First-principles data

* substitutional Co on the Ru site at the Σ5(210)[001] symmetric tilt grain boundary of CsCl-type RuAl, 0.84 solute atoms per nm²: r²SCAN shortest cobalt-aluminum distance 2.38 angstrom, shortest cobalt-ruthenium distance 2.50 angstrom, normal expansion relative to the clean grain boundary -0.03 angstrom, μ(Co solute) 2.01 μ_B